Computed values

## ordered Mg₀.₇₅Hg₀.₂₅S (P-43m, cubic)
r²SCAN+rVV10 results
bulk modulus B: 61 GPa

## LaNi₂Rh₃ (P6/mmm, hexagonal), pair: Ni Rh
a learned potential results
energy cost of the most favorable two-atom site exchange from a machine learning interatomic potential, in cells relaxed by that potential and not by DFT: 0.30 eV
energy above the parent crystal of the most favorable other chemical ordering, from a machine-learning interatomic potential in cells optimized by it and not by DFT (smallest cells, or any if clearly below the parent): 43 meV atom⁻¹

## NpRu₂Zn (P4/mmm, tetragonal)
r²SCAN results
bulk modulus B: 174 GPa

## ordered MgSe₀.₅S₀.₅ (P-4m2, tetragonal), start: r²SCAN
GW (G₀W₀@r²SCAN) results
computed bandgap energy: 4.88 eV